Calculated properties

Co7Ni2Al (P2/m) was studied in r²SCAN, where its maximum local magnetic moment equals 2.06 μ_B, its saturation magnetization equals 1.49 T, its magnitude of the spin polarisation P at the Fermi energy equals 61 % and its energy by which FM order is favored over the best competing order equals 21 meV per magnetic atom. Within r²SCAN, Mn12RuSn3 (Im-3m) is found to have a maximum local magnetic moment of 3.67 μ_B, a saturation magnetization of 0.00 T, a magnitude of the spin polarisation P at the Fermi energy of 0.00 % and an energy by which FM order is favored over the best competing order of -145.6 meV per magnetic atom. Within r²SCAN+rVV10, Y2RuO7 (P-1, #2) is found to have a maximum local magnetic moment of 0.41 μ_B, a saturation magnetization of 0.00 T and an energy by which FM order is favored over the best competing order of -1 meV per magnetic atom. Co6CuP4 (P-6m2, #187) was studied in r²SCAN, where its maximum local magnetic moment equals 0.56 μ_B, its saturation magnetization equals 0.00 T, its magnitude of the spin polarisation P at the Fermi energy equals 0.00 % and its energy by which FM order is favored over the best competing order equals -6 meV per magnetic atom. Within r²SCAN, CoAlB (Pmmm) is found to have a maximum local magnetic moment of 0.71 μ_B, a saturation magnetization of 0.00 T, a magnitude of the spin polarisation P at the Fermi energy of 0.00 % and an energy by which FM order is favored over the best competing order of -12 meV per magnetic atom. Within r²SCAN, Cs4NaPbNS3 (P-1) (remark: the magnetic order is undecided) is found to have a maximum local magnetic moment of 0.09 μ_B, a saturation magnetization of 0.00 T and a magnitude of the spin polarisation P at the Fermi energy of 15 %. Within r²SCAN, V2CoRuAs2 (P21/m, #11) is found to have a maximum local magnetic moment of 1.80 μ_B, a saturation magnetization of 0.00 T and an energy by which FM order is favored over the best competing order of -124 meV per magnetic atom. CaMnO(SeO3) (C2, #5) was studied in r²SCAN+U, where its maximum local magnetic moment equals 3.99 μ_B, its saturation magnetization equals 0.00 T and its energy by which FM order is favored over the best competing order equals -85 meV per magnetic atom. Within r²SCAN+U, Sr2YMnO5 (P21/m) is found to have a maximum local magnetic moment of 3.22 μ_B, a saturation magnetization of 0.00 T and an energy by which FM order is favored over the best competing order of -48 meV per magnetic atom. FeSc3O6 (P-6m2, #187) was studied in r²SCAN+U, where its maximum local magnetic moment equals 3.81 μ_B, its saturation magnetization equals 0.00 T and its energy by which FM order is favored over the best competing order equals -207 meV per magnetic atom. FeTiSnO6 (P-1, #2) was studied in r²SCAN+U+rVV10 (remark: the magnetic order is undecided), where its maximum local magnetic moment equals 3.95 μ_B, its saturation magnetization equals 0.06 T and its energy by which FM order is favored over the best competing order equals -104 meV per magnetic atom. Within r²SCAN+U, LiCu3Mn5O12 (I212121, #24) is found to have a maximum local magnetic moment of 3.42 μ_B, a saturation magnetization of 0.82 T and an energy by which FM order is favored over the best competing order of -16 meV per magnetic atom. Within r²SCAN+U, NiGaO3 (P-1, #2) is found to have a maximum local magnetic moment of 1.68 μ_B, a saturation magnetization of 0.00 T and an energy by which FM order is favored over the best competing order of -3 meV per magnetic atom. LiMn2Fe3O8 (P43212, #96) was studied in r²SCAN+U, where its maximum local magnetic moment equals 3.92 μ_B, its saturation magnetization equals 0.24 T and its energy by which FM order is favored over the best competing order equals -208 meV per magnetic atom. Within r²SCAN+U, KSr2Ti2OsO9 (P4mm, #99) is found to have a maximum local magnetic moment of 1.06 μ_B, a saturation magnetization of 0.00 T and an energy by which FM order is favored over the best competing order of -275 meV per magnetic atom. SrMn2PtTe6 (C2/m, #12) was studied in r²SCAN, where its maximum local magnetic moment equals 4.10 μ_B, its saturation magnetization equals 0.29 T, its magnitude of the spin polarisation P at the Fermi energy equals 99 % and its energy by which FM order is favored over the best competing order equals 7 meV per magnetic atom.